Calculated properties

Formula & Case & Method & Remark & Result \\
\hline
F-covered AlN(0001) (3 F per 4 topmost Al) & surface Al atom (bonded to 3 N and F; 1.8 Å below the adsorbate-free surface's top heavy atom) beside intact adsorbed BCl3, adsorbed at a surface density of 1.00 × 10¹⁴ per cm² & PBEsol ΔSCF on r2SCAN+rVV10 geometries & its lab check passed, but had no case like this; the slab has an unscreened polarization field; the slab's own field lowers the top's lines by roughly 0.55 eV against the substrate's; its calibration, in a metal, may not carry over; a bond of the surface opens & core-level Al 2p3/2 binding energy (from the vacuum level of the adsorbate-free surface, calibrated to one measured line) 80.74 eV \\
a-Al₂O₃ (7.2 F/nm²) & surface Al atom (bonded to F, H and 4 O; 1.8 Å below the adsorbate-free surface's top heavy atom) beside intact adsorbed SiHMe3, adsorbed at a surface density of 0.90 × 10¹⁴ per cm² & r2SCAN ΔSCF on r2SCAN+rVV10 geometries & its lab check passed, but had no case like this; one small patch, and a learned potential made the glass; the surface is metastable, as it has a lower form; its calibration, in a metal, may not carry over & core-level Al 2p3/2 binding energy (from the vacuum level of the adsorbate-free surface, calibrated to one measured line) 81.67 eV \\
bare Al(111) & surface Al atom (bonded to 8 Al, and to W of the adsorbate; 0.1 Å below the adsorbate-free surface's top heavy atom; one of 3 alike) beside the adsorbed product of the step W(CO)5* → W(CO)4* + CO* (earlier: W(CO)6 dissociates at its bond to CO), coverage 0.91 per nm² & PBEsol ΔSCF on r2SCAN+rVV10 geometries & its lab check passed, but had no case like this; the product may have lower forms & core-level Al 2p3/2 binding energy (from the Fermi level, calibrated to one measured line) 72.63 eV; core-level Al 2p3/2 binding-energy shift (relative to the substrate's own line) -0.01 eV \\